Simulation summary

[DFT (PBEsol)] amorphous SiO₂ with a surface OH density of 4.1 nm⁻², band of the Si-O stretch of O bonded to Hf and Si (mixed with the motion of the slab's own bonds; one mode per cell) at the reacting site after the step O-H* + HfCl4 → O-HfCl3* + HCl, supercell cross-section 1.5 nm² (remark: not checked against measurements; one small patch, and a learned potential made the glass; the product may have lower forms; rough, from few k-points): IR intensity per cell summed over both in-plane directions = 390 km/mol